DFT results

[PBEsol on HSE06 geometries] 4H-SiC in P63mc, N on C's site next to Si on C's site, 4H polytype, charge 0, spin 1/2, on the hexagonal site of C and the quasi-cubic site of C, about Cs symmetry, nucleus: Si with 4 C at 1.88 Å, 4.92 Å from the atom with the most spin (remark: this charge is never the stable one; the isotropic part lacks core polarization): isotropic HFCC of ²⁹Si = -40.4 MHz, anisotropic HF interaction constant b for ²⁹Si (defined by A∥ = a + 2b) = 0.01 MHz